First-principles data

K2La2Zr3O10 (I4/mmm, tetragonal) was studied in CHGNet 0.3.0 (machine-learned potential) (remark: without LO-TO splitting), where its highest optical phonon frequency at Γ equals 732 cm-1.
Within GFN1-xTB (tight binding), Si2GeSn (P-4m2, tetragonal) (+1% (110) biaxial strain) is found to have a wavenumber of the lowest-lying optical phonon at the Brillouin zone centre (negative if imaginary) of 41.76 cm-1.